First-principles data

NaAlTe₂ (sodium aluminum telluride) (I4̄2d, #122), wavelength: 1550 | at 1550 nm, r2SCAN carried to HSE06's gap by Miller's rule | maximum phase-matched effective nonlinear coefficient at 1550 nm 0.00 pm/V | phase-matched second-harmonic figure of merit d_eff²/n³ at a fundamental wavelength of 1550 nm 0.00 pm²/V² | powder d_eff (λ = 1550 nm) 14.24 pm/V | d_max (all polarizations parallel, 1550 nm) 19.46 pm/V
chalcopyrite LiGaTe₂ (I4̄2d, #122), wavelength: 1550 | at 1550 nm, r2SCAN carried to HSE06's gap by Miller's rule | maximum phase-matched effective nonlinear coefficient at 1550 nm 5.61 pm/V | phase-matched second-harmonic figure of merit d_eff²/n³ at a fundamental wavelength of 1550 nm 1.822 pm²/V² | powder d_eff (λ = 1550 nm) 38.18 pm/V | d_max (all polarizations parallel, 1550 nm) 52.17 pm/V
SrGeCl4 (Pmn21), wavelength: 1550 | at 1550 nm, r2SCAN carried to HSE06's gap by Miller's rule | maximum phase-matched effective nonlinear coefficient at 1550 nm 1.55 pm/V | phase-matched second-harmonic figure of merit d_eff²/n³ at a fundamental wavelength of 1550 nm 0.36 pm²/V² | powder d_eff (λ = 1550 nm) 2.21 pm/V | d_max (all polarizations parallel, 1550 nm) 3.31 pm/V
ordered NaAsSe₀.₅S₁.₅ (P1, #1), wavelength: 1550 | at 1550 nm, r2SCAN carried to HSE06's gap by Miller's rule | maximum phase-matched effective nonlinear coefficient at 1550 nm 7.29 pm/V | phase-matched second-harmonic figure of merit d_eff²/n³ at a fundamental wavelength of 1550 nm 4.81 pm²/V² | powder d_eff (λ = 1550 nm) 25.24 pm/V | d_max (all polarizations parallel, 1550 nm) 58.41 pm/V
SrHgCl4 (I-42m), wavelength: 1550 | at 1550 nm, r2SCAN carried to HSE06's gap by Miller's rule | maximum phase-matched effective nonlinear coefficient at 1550 nm 0.00 pm/V | phase-matched second-harmonic figure of merit d_eff²/n³ at a fundamental wavelength of 1550 nm 0.00 pm²/V² | powder d_eff (λ = 1550 nm) 2.00 pm/V | d_max (all polarizations parallel, 1550 nm) 2.74 pm/V
NaSiPS (I2₁2₁2₁, #24), wavelength: 1550 | at 1550 nm, r2SCAN carried to HSE06's gap by Miller's rule | maximum phase-matched effective nonlinear coefficient at 1550 nm 0.00 pm/V | phase-matched second-harmonic figure of merit d_eff²/n³ at a fundamental wavelength of 1550 nm 0.00 pm²/V² | powder d_eff (λ = 1550 nm) 17.40 pm/V | d_max (all polarizations parallel, 1550 nm) 23.77 pm/V